Ru solute at the Σ9(114)[1-10] STGB in bcc Mo, substituted for the most compressed Mo atom, one solute atom per 0.84 nm² of grain boundary by r2SCAN (remark: this method missed its lab check) -> solute binding energy relative to a substitutional site in bulk Mo, negative if bound -1.17 eV